{"formula": "N2H4* → NH2NH* + H* on ethylbenzene-precovered Mo(321) (1.2 molecules/nm²)", "case": "1.67 nm² cell, PhEt: ethylbenzene", "xc": "rev-vdW-DF2", "remark": "this method missed its lab check on clean surfaces' barriers; any barrier to entering the layer is left out", "E_TS − E(gas-phase reactant) [eV]": -1.19}
{"formula": "reaction Ru(C2H5)Cp(CO)2* → Ru(C2H5)(CO)2* + (Cp)* on Ru(0001) precovered with 10.1 O per nm²", "case": "surface cell area 1.59 nm²", "xc": "RPBE//rev-vdW-DF2", "remark": "a lower path may have been missed; DFT didn't follow the whole path", "E_TS − E(gas-phase reactant) [eV]": 2.14}